Calculations on an O atom (neighbours Ga at 1.83 Å (which has 4 O), In at 2.12 Å (5 O), In at 2.14 Å (6 O); 3.62 Å from the defect) at an O vacancy (charge 0; the missing O was bonded to 2 In and 1 Ga; nearest metals Ga at 1.6 Å, In at 2.0 Å, In at 2.6 Å, In at 2.9 Å and In at 3.7 Å) in a-InGaO (In:Ga = 3:1) with LAK with a full core hole on r2SCAN geometries (remark: such values missed their lab check; a learned potential made the glass) yield an O K-edge XAS onset shift vs. the same atom in the defect-free structure of -0.24 eV and a defect-induced shift of the same atom's O K-edge absorption centroid of 0.36 eV. Calculations on an O atom (of a hydroxyl; neighbours In at 2.14 Å (which has 6 O), In at 2.17 Å (5 O); H at 0.967 Å; 0.97 Å from the defect) at interstitial H (charge +1; as a hydroxyl; nearest metals In at 2.6 Å, In at 2.7 Å, Ga at 3.0 Å, Ga at 3.1 Å and Zn at 3.1 Å) in reduced-density amorphous InGaZnO4 (ρ = 5.24 g cm⁻³) with LAK with a full core hole on r2SCAN geometries (remark: such values missed their lab check; a learned potential made the glass) yield an O K-edge XAS onset shift vs. the same atom in the defect-free structure of 1.68 eV and a defect-induced shift of the same atom's O K-edge absorption centroid of 0.66 eV. With r2SCAN with a full core hole, we obtain for an O atom (of a hydroxyl; neighbours Zn at 1.98 Å (which has 4 O), In at 2.19 Å (5 O), In at 2.53 Å (6 O); H at 0.970 Å; 0.97 Å from the defect) at interstitial H (charge +1; as a hydroxyl; nearest metals Zn at 2.3 Å, In at 2.6 Å, In at 2.8 Å, Ga at 2.8 Å and Zn at 3.3 Å) in amorphous In-Ga-Zn-O (In:Ga:Zn = 1:1:2) (remark: such values missed their lab check; a learned potential made the glass) an O K-edge XAS onset shift vs. the same atom in the defect-free structure of 2.24 eV and a defect-induced shift of the same atom's O K-edge absorption centroid of 0.83 eV. Calculations on an O atom (neighbours Zn at 1.93 Å (which has 4 O), Zn at 2.06 Å (4 O), Zn at 2.07 Å (4 O), In at 2.18 Å (5 O); 2.58 Å from the defect) at an O vacancy (charge +2; the missing O was bonded to 2 In and 2 Zn; nearest metals In at 2.2 Å, Zn at 2.3 Å, Zn at 2.4 Å, In at 2.5 Å and In at 3.4 Å) in amorphous In-Ga-Zn-O (In:Ga:Zn = 4:2:3) with r2SCAN with half a core hole (remark: such values missed their lab check; a learned potential made the glass) yield an O K-edge XAS onset shift vs. the same atom in the defect-free structure of 0.12 eV and a defect-induced shift of the same atom's O K-edge absorption centroid of -0.01 eV. With LAK with a full core hole on r2SCAN geometries, we obtain for an O atom (neighbours In at 2.11 Å (which has 5 O), In at 2.26 Å (5 O), In at 2.26 Å (5 O), In at 2.62 Å (6 O); 2.75 Å from the defect) at an O vacancy (charge 0; the missing O was bonded to 3 In; nearest metals In at 1.5 Å, In at 2.0 Å, In at 2.3 Å, In at 3.4 Å and In at 3.6 Å) in amorphous In2O3 (remark: such values missed their lab check; a learned potential made the glass; it may ionize in a larger cell) an O K-edge XAS onset shift vs. the same atom in the defect-free structure of -0.33 eV and a defect-induced shift of the same atom's O K-edge absorption centroid of 0.02 eV. Calculations on an O atom (neighbours Zn at 1.93 Å (which has 2 O), Zn at 2.05 Å (4 O), In at 2.14 Å (5 O), In at 2.15 Å (5 O); 3.14 Å from the defect) at an O vacancy (charge 0; the missing O was bonded to 1 In and 3 Zn; nearest metals Zn at 1.5 Å, Zn at 1.7 Å, Zn at 1.8 Å, In at 2.3 Å and Zn at 3.3 Å) in amorphous In-Ga-Zn-O (In:Ga:Zn = 1:1:4) with r2SCAN with half a core hole (remark: such values missed their lab check; a learned potential made the glass) yield an O K-edge XAS onset shift vs. the same atom in the defect-free structure of 0.22 eV and a defect-induced shift of the same atom's O K-edge absorption centroid of 0.06 eV. Calculations on an O atom (neighbours Ga at 1.81 Å (which has 4 O), In at 2.10 Å (5 O), In at 2.19 Å (6 O); 2.87 Å from the defect) at an O vacancy (charge +2; the missing O was bonded to 1 In, 1 Ga and 1 Zn; nearest metals Zn at 2.1 Å, Ga at 2.7 Å, In at 2.9 Å, Zn at 3.4 Å and Ga at 3.5 Å) in amorphous In-Ga-Zn-O (In:Ga:Zn = 1:2:1) with r2SCAN with half a core hole (remark: such values missed their lab check; a learned potential made the glass; includes a lasting rearrangement of the glass) yield an O K-edge XAS onset shift vs. the same atom in the defect-free structure of -0.24 eV and a defect-induced shift of the same atom's O K-edge absorption centroid of -0.08 eV.